Calculated properties

formula	space group	case	functional	result	expt.
B<sub>2</sub>CTe	R3m	-	rVV10	a-axis length 3.106 Å; c-axis lattice parameter 18.70 Å	-
Li<sub>2</sub>NbOsO<sub>6</sub>	R-3	-	PBEsol	a-axis length 5.139 Å; c-axis lattice parameter 13.61 Å	-
Ti<sub>2</sub>NbTa<sub>2</sub>C<sub>5</sub>	R3m	P-on-C substitution (P<sub>C</sub>) (site 3 of 5), 5% P	r2SCAN	a-axis length 3.152 Å; c-axis lattice parameter 38.55 Å; mean distance between the dopant and its 6 nearest neighbours 2.402 Å; change in average atomic volume 2.361 %	-
TiSnSe4	P-3m1	Br substituting for Se (next to 3 Ti), 1 in 16	PBE+D3(BJ)	a-axis length 3.689 Å; c-axis lattice parameter 11.97 Å; mean distance between the dopant and its 3 nearest neighbours 2.720 Å; change in average atomic volume 1.423 %	-
HfTa<sub>2</sub>C<sub>3</sub>	I4/mmm	Zr-on-Hf substitution (Zr<sub>Hf</sub>), 1 in 5	r2SCAN	a-axis length 3.199 Å; c-axis lattice parameter 13.55 Å; mean distance between the dopant and its 6 nearest neighbours 2.288 Å; change in average atomic volume 0.326 %	-
HfCoNiSi<sub>2</sub>	P4/nmm	-	r2SCAN	a-axis length 3.708 Å; c-axis lattice parameter 9.578 Å; calculated density 8.882 g/cc; mean distance to the closest neighbouring atom 2.356 Å; minimum distance between any two atoms 2.225 Å	-
Zr2Rh	I4/mcm	Au substituting for Rh, 1 in 8	r2SCAN	a-axis length 6.540 Å; c-axis lattice parameter 5.600 Å; mean distance between the dopant and its 10 nearest neighbours 2.857 Å; change in average atomic volume 0.531 %	-
In<sub>3</sub>PAs<sub>2</sub>	Imm2	-	PBEsol	a-axis length 4.258 Å; b 12.78 Å; c-axis lattice parameter 6.015 Å; calculated density 5.331 g/cc; mean distance to the closest neighbouring atom 2.579 Å; minimum distance between any two atoms 2.550 Å	-
half-Heusler LiInSn	F-43m	-	PBE	a-axis length 6.778 Å	a = 6.676 Å (MgAgAs type)
Cd<sub>3</sub>Zn<sub>3</sub>S<sub>5</sub>Se	P3m1	P-on-S substitution (P<sub>S</sub>) (site 3 of 5), 1 in 15	PBEsol	a-axis length 3.967 Å; c-axis lattice parameter 19.78 Å; mean distance between the dopant and its 4 nearest neighbours 2.465 Å; change in average atomic volume -0.082 %	-
4H-SnS<sub>2</sub>	-	P-on-S substitution (P<sub>S</sub>) (site 2 of 2), 1 in 16	PBE+D3(BJ)	a-axis length 3.692 Å; c-axis lattice parameter 11.27 Å; mean distance between the dopant and its 3 nearest neighbours 2.581 Å; change in average atomic volume -1.488 %	-
SnSi5C6	Pm	Ga substituting for Si (site 1 of 5), 1 in 10	PBEsol	a-axis length 5.512 Å; b 3.161 Å; c-axis lattice parameter 7.812 Å; mean distance between the dopant and its 4 nearest neighbours 2.011 Å; change in average atomic volume 1.418 %	-
ordered Zr<sub>0.5</sub>Ti<sub>0.5</sub>N	P-6m2	-	r2SCAN	a-axis length 3.069 Å; c-axis lattice parameter 5.305 Å; calculated density 6.412 g/cc; mean distance to the closest neighbouring atom 2.194 Å; minimum distance between any two atoms 2.175 Å	-
Cd<sub>3</sub>SeTe<sub>2</sub>	I-4m2	-	PBEsol	a-axis length 4.492 Å; c-axis lattice parameter 18.92 Å; calculated density 5.839 g/cc; mean distance to the closest neighbouring atom 2.725 Å; minimum distance between any two atoms 2.663 Å	-
TaAs	I4<sub>1</sub>md	Sn-on-As substitution (Sn<sub>As</sub>), 1 in 18	PBE	a-axis length 3.485 Å; c-axis lattice parameter 11.75 Å; mean distance between the dopant and its 6 nearest neighbours 2.739 Å; change in average atomic volume 1.089 %	-
ordered Zr<sub>0.5</sub>Ti<sub>0.5</sub>Si	Pmn2<sub>1</sub>	-	PBE	a-axis length 3.728 Å; b 6.771 Å; c-axis lattice parameter 5.183 Å; calculated density 4.957 g/cc; mean distance to the closest neighbouring atom 2.545 Å; minimum distance between any two atoms 2.443 Å	-
Ga<sub>2</sub>Cu	-	(110) thin film, about 10 Å thick	PBEsol	a-axis length 4.075 Å; b 5.762 Å; mean distance to the closest neighbouring atom 2.487 Å; distance between the outermost atomic planes 8.164 Å	-
hexagonal NiSe	-	In-on-Ni substitution (In<sub>Ni</sub>), 1 in 16	LDA	a-axis length 3.675 Å; c-axis lattice parameter 5.081 Å; mean distance between the dopant and its 8 nearest neighbours 2.645 Å; change in average atomic volume 3.771 %	-
B1 ZrN	-	-	PBEsol	a-axis length 4.551 Å; calculated density 7.413 g/cc; mean distance to the closest neighbouring atom 2.276 Å; minimum distance between any two atoms 2.276 Å	a = 4.578 Å (fcc), density 7.32 g/cm³ (fcc)
Ni<sub>3</sub>Fe	P4/mmm	Ga-on-Fe substitution (Ga<sub>Fe</sub>), under +2.4% of biaxial strain in the (001) plane, 12.5% Ga	PBEsol	a-axis length 3.570 Å; c-axis lattice parameter 3.396 Å; mean distance between the dopant and its 12 nearest neighbours 2.512 Å; change in average atomic volume 0.145 %	-
cubic PdSe<sub>2</sub>	-	-	PBE	a-axis length 6.268 Å; calculated density 7.132 g/cc; mean distance to the closest neighbouring atom 2.501 Å; average distance between Se and its 4 nearest neighbours 2.579 Å	PdSe2 (distorted pyrite-type orthorhombic, Pbca): density 6.77 g/cm³
GaAl7N8	Cmmm	-	PBEsol	a-axis length 5.754 Å; b 8.139 Å; c-axis lattice parameter 5.755 Å	-
Hf<sub>4</sub>Ti<sub>2</sub>C<sub>3</sub>N<sub>3</sub>	C2/m	B-on-C substitution (B<sub>C</sub>) (next to 2 Hf and 4 Ti), 11.1% B	PBEsol	a-axis length 10.50 Å; b 3.167 Å; c-axis lattice parameter 8.960 Å; mean distance between the dopant and its 6 nearest neighbours 2.230 Å; change in average atomic volume 0.582 %	-
Ti<sub>9</sub>WGe<sub>6</sub>	Amm2	Al-on-Ge substitution (Al<sub>Ge</sub>) (site 2 of 4), 1 in 12	PBE	a-axis length 5.184 Å; b 12.96 Å; c-axis lattice parameter 7.670 Å; mean distance between the dopant and its 11 nearest neighbours 2.753 Å; change in average atomic volume 0.306 %	-